Calculated properties

## reaction Rh(EtCp)(cod)* + O* → Rh(EtCp)* + cyclo[CH(O)CH2CH2CHCHCH2CH2CH]* on Rh(211), cod: 1,5-cyclooctadiene
r2SCAN+rVV10//rev-vdW-DF2 results
remark: this method puts whole depositions too far uphill; an adsorbate's ring lies on the surface, and has nearly left its metal; the slab's lower magnetic state isn't used
reaction energy (each species adsorbed separately): -0.95 eV

## (0001) surface of β-Si₃N₄ terminated by OH (6.0 nm⁻²) and NH (6.0 nm⁻²), etch step (*N)2(*NH)SiF + HF(g) + HF(g) → (*N)2SiF2···*NH2 + HF(g) (HF adding across the Si-N back bond (to *NH), with a second HF as the proton's relay), 1.50 nm² cell
transition-state theory on r2SCAN+rVV10 results
remark: this method missed its lab check on barriers; a higher saddle may lie on the way; the products lie above the transition state; the surface is metastable, as it has a lower form
log10 of the rate constant of crossing the barrier in s⁻¹ (from the adsorbed state, 25 °C): -1.1
log10 of the rate constant of crossing the barrier in s⁻¹ (from the adsorbed state, 250 °C): 4.4

## (101) face of α-cristobalite (SiO₂) bearing 4.9 single silanols (≡Si–OH) per square nanometre, reaction O-H* + GeCl4 + pyridine → O-GeCl3* + pyridine·HCl (first ligand exchange), 1.63 nm² cell
rev-vdW-DF2//r2SCAN+rVV10 results
remark: not checked against measurements
co-adsorption energy of both molecules before reaction (negative if bound): -1.31 eV
reaction energy (from the separated reactants to the separated products): -0.25 eV
reaction energy (from the separated reactants to the separated products, at the best site found): -0.47 eV
reaction energy (from the separated reactants to the adsorbed products, before desorption): -1.49 eV
desorption energy of the gaseous product: 1.24 eV

## polar o-HfO₂ (010) (bulk Pmn2_1, free-standing slab, 6 cation layers), indexed on a 3.4 × 5.1 × 3.8 Å cell, with 1 H2O taken up on each face per 26 Å² cell
HSE06 on r2SCAN+rVV10 geometries results
remark: not checked against measurements; sensitive to the arrangement of H
magnitude of the difference between its faces' vacuum levels: 0.01 eV
change in ionisation energy from the bare film (from the bulk band edge, mean of both faces): -1.71 eV

## 2H-tungsten(IV) selenide, point defect P_{Se}, net spin 1 μB at charge 0 and 0 μB at charge -1
HISS results
remark: this method missed its lab check
transition level above valence band (0/-1): 0.10 eV
transition level below conduction band (0/-1): 1.44 eV

## non-crystalline TeO₂, reaction Te-O + HF → Te-F + H-O of one molecule with one Te-O bond, at one 2.13 Å bond picked as typical, with the attacked Te bonded to 4 O, and the leaving O to 2 Te at an angle of 132° to the bond
r2SCAN on r2SCAN+rVV10 geometries results
remark: the same calculation in r2SCAN+rVV10 missed its lab check on reaction energies; a learned potential made the glass; other bonds change too; the molecule splits at another bond first; the attacked bond doesn't fully break
reaction energy (from the free gas and the empty glass, negative if favourable): 0.00 eV

## first intermediate in the aqueous oxidation of the Si-Si bond of Si(OH)F-Si on an edge of a ten-atom cage cut from silicon and capped with H, as on a (100) face (a cluster model of silicon) by peracetic acid with HF, 3 further explicit waters, etchant at 1 mol/L, its parts already together, multistep oxidation; at this point: adduct
B3LYP-D4/C-PCM results
Si-Si distance (bond to the leaving group): 2.372 Å

## gas-phase dissociation TaO(OH)(OtBu)2⁺ → Ta(OH)(OtBu)2⁺ + O
ωB97M-V//ωB97X-D3(BJ) results
remark: not checked against measurements
dissociation energy at 0 K: 4.31 eV

## PbZrO₃ (lead zirconium oxide) in Pbam, point defect Cᵢ
HSE06 results
distance from the C atom to its nearest neighbour, O (charge +4): 1.27 Å
distance from the C atom to its nearest neighbour, O (charge -2): 1.45 Å

## molybdenum cluster (n = 5) on a bare IrO₂(110) substrate, lowest form found, unreacted with the surface
PBEsol results
remark: the same calculation in r2SCAN+rVV10 missed its lab check; rests on an intact structure that is metastable against reacting with the surface; the thin slab distorts
energy per atom relative to the bulk metal: 0.87 eV
binding energy per atom against free atoms (positive if bound): 6.25 eV
energy to split into adsorbed clusters of 3 and 2 atoms: 0.07 eV

## Cl/Ta(110), 1.6 Cl atoms/nm², most stable site
RPBE on rescaled rev-vdW-DF2 geometries results
remark: the same calculation in rev-vdW-DF2 missed its lab check on pure metals
adsorption energy (Cl taken from gaseous HCl minus ½ H2, negative if exothermic): -2.03 eV

## In₂O₃(111) (bixbyite, hydroxylated, bridging OH: 3.4 nm⁻²), N atom (in C6H18N3Ti; bonded to 2 C and Ti, and to In of the surface; one of 2 alike) of the adsorbed product of the step O-H* + Ti(NMe2)4 → O-Ti(NMe2)3* + HNMe2, coverage 0.56 per nm²
HSE06 ΔSCF on r2SCAN+rVV10 geometries results
remark: not checked against measurements; the product may have lower forms
core-level N 1s binding-energy shift (relative to N bonded to 2 C and Ti in gaseous Ti(NMe2)4): -0.48 eV

## amorphous In-Ga-Zn oxide (In:Ga:Zn = 2:1:1), O atom (bonded to 4 In; 3.32 Å from the defect) at two interstitial H from a split H2 (charge 0; as one H on metal and a hydroxyl; the metals nearest to either H are In at 1.7 Å, Zn at 2.5 Å, Ga at 2.6 Å, In at 2.6 Å and Ga at 3.0 Å)
r²SCAN results
remark: such values missed their lab check; a learned potential made the glass; the structure isn't a minimum in HSE06
quadrupole coupling C_Q of ¹⁷O: 1.99 MHz
field-gradient asymmetry η: 0.65

## Bi at the bcc Mo Σ3(110) twist grain boundary, one solute atom per 0.84 nm²
r²SCAN results
remark: this method missed its lab check
segregation energy from a substitutional site in bulk Mo (negative if bound) (most stable site): -0.32 eV

## the aqueous cleavage of the Si-O bond of Si(CH3)2-O in the ring Si(CH3)2O(SiH2O)3 (a cluster model of a low-k organosilicate) by water (helped by H3PO4), 3 further explicit waters, etchant at 1 mol/L, direct path with no adduct
ωB97M-V/SMD//B3LYP-D4 results
remark: this method missed its lab check; the change with temperature is unreliable
Gibbs energy barrier at 80 °C (largest rise from the reactants or any minimum reached first): 115.3 kJ/mol
log10 of the Eyring rate per bond in s⁻¹ (80 °C, 1 mol/L of etchant): -4.2
Gibbs energy barrier at 160 °C (largest rise from the reactants or any minimum reached first): 131.2 kJ/mol
log10 of the Eyring rate per bond in s⁻¹ (160 °C, 1 mol/L of etchant): -2.9

## a-InGaZnO₄ (6.9 OH/nm²), band of the rock of SiH2 bonded to two O (mixed with the skeletal bend at SiH2 bonded to two O; one mode per cell) at the reacting site after the step O-H* + O-SiH3* → (O)2SiH2* + H2 (earlier: SiH3(NiPr2) binds at O-H and loses NiPr2 as HNiPr2), 1.2 nm² cell
r2SCAN+rVV10 results
remark: such values missed their lab check in r2SCAN+rVV10; one small patch, and a learned potential made the glass; the product may have lower forms
harmonic wavenumber: 692 cm-1

## m-zirconium oxide, (Sc_{Zr}–Nb_{Zr}) defect complex, charge -1, spin 1/2, about C1 symmetry, nucleus: Zr with 7 O at 2.04 to 2.29 Å, 3.41 Å from the atom with the most spin
DD-PBE0 on HSE06 geometries results
remark: not checked against measurements
quadrupole coupling eQVzz/h of ⁹¹Zr: -24.4 MHz

## h-BN in P63/mmc, Si on B's site next to a vacancy of N, at the measured lattice, charge +1, spin 1/2, about C2 symmetry
HSE06 results
net spin on all the B atoms: 0.67 electrons
net spin on all the N atoms: 0.16 electrons
net spin on all the Si atoms: 0.17 electrons

## polar orthorhombic (Pca21) Hf0.5Zr0.5O2 with Sc on 3.12% of the cation sites and H on 1.56% of the anion sites, stress-free, one quasi-random Zr16Hf15ScO63H cell, single domain, axis 1 the long one and 3 along the polarization as counted from fluorite
r²SCAN results
remark: not checked against measurements
piezoelectric constant d33: -1.6 pm/V
piezoelectric constant d31: -3.5 pm/V
piezoelectric constant d32: -2.3 pm/V
piezoelectric constant d15: -3.4 pm/V
piezoelectric constant d24: 7.2 pm/V
piezoelectric constant d33,f of a clamped film (along c): -3.28 pm/V

## the aqueous cleavage of the Si-N bond of Si(NHSiH3)2(NH2)-NH2 (a cluster model of silicon nitride) by OH⁻ with N(CH3)4⁺, 3 further explicit waters, etchant at 1 mol/L, its parts already together, associative path
r2SCAN-D4/SMD//B3LYP-D4 results
remark: this method missed its lab check
Gibbs energy of the reactant complex relative to the separated reactants (25 °C): 20.6 kJ/mol
Gibbs energy of the first transition state relative to the separated reactants (Si-O forms, 25 °C): 50.9 kJ/mol
Gibbs energy of the first intermediate relative to the separated reactants (adduct, 25 °C): 23.5 kJ/mol
Gibbs energy of the second intermediate relative to the separated reactants (adduct, 25 °C): 9.2 kJ/mol
Gibbs energy of the third transition state relative to the separated reactants (Si-N breaks, 25 °C): 12.2 kJ/mol
Gibbs energy of the product complex relative to the separated reactants (25 °C): -55.8 kJ/mol

## rupture of the Si-N bond of SiF₃-N(SiH₃)₂ (cluster model of silicon nitride) in aqueous solution by H₂O₂ with its O-O bond kept, 3 further explicit waters, etchant at 1 mol/L, a second alternative to the lowest path found, associative path
ωB97M-V/C-PCM//B3LYP-D4 results
remark: this method missed its lab check; ωB97M-V's Si-N barriers are far below those from measured etch rates
Gibbs energy barrier at 25 °C (largest rise from the reactants or any minimum reached first): 65.8 kJ/mol

## gaseous GeMe2(OMe), name: methoxodimethylgermanium
binary-encounter-Bethe (BEB) theory on G0W0 levels//ωB97X-D3(BJ) results
remark: not checked against measurements
total electron-impact ionization cross section at 8 eV: 0.0379 Å²
total electron-impact ionization cross section at 10 eV: 0.320 Å²
total electron-impact ionization cross section at 12 eV: 0.914 Å²
total electron-impact ionization cross section at 15 eV: 2.28 Å²
total electron-impact ionization cross section at 20 eV: 5.73 Å²
total electron-impact ionization cross section at 30 eV: 10.6 Å²

## NbSi₂ (niobium disilicide) in P6₂22, Na diffusion via vacancies, on Si's site, paired with a vacancy of Si
r²SCAN results
remark: this method missed its lab check
activation energy of diffusion at a fixed vacancy concentration: 0.76 eV

## TaSi₂ (tantalum disilicide) in P6₂22, suspended 0.83 nm diameter [21̄1̄0]-oriented nanowire, 18 atoms per repeat, as Ta6Si12
r²SCAN results
remark: partly reconstructed from the ideal cut
mean change in bond length on relaxing from the ideal cut: -1.9 %
largest distance between nuclei across the wire: 7.2 Å